Q: What does r²SCAN ΔSCF on r²SCAN+rVV10 geometries give for a Cl atom (bonded to Mo) of intact adsorbed MoCl5 on p(2×2) asymmetric-dimer reconstruction of clean Si(100) (coverage 0.85 per nm²) (remark: its lab check passed, but had no case like this; may be in another magnetic state; at best metastable, as a reacted form is lower; less sure, as electrons probably drifted into a level that the hole pulls down)?
A: The Cl 2p3/2 core ionization energy (relative to the vacuum level of the surface with no adsorbate, calibrated using one experimental peak) is 203.65 eV.